{"formula": "CdPo", "sg": "F-43m", "xc": "HSE06", "formation energy from the elements [eV/atom]": -0.42}
{"formula": "HfPd2In", "sg": "P4/mmm", "xc": "OFR2", "formation energy from the elements [eV/atom]": -0.56}